Calculated properties

Calculations on K3AgAu2Bi2 (space group Pm, #6) with HSE06 yield a calculated band gap of 0.6 eV.
With r2SCAN, we obtain for MnFeScO4 (space group Imma, #74) a calculated band gap of 0.7 eV.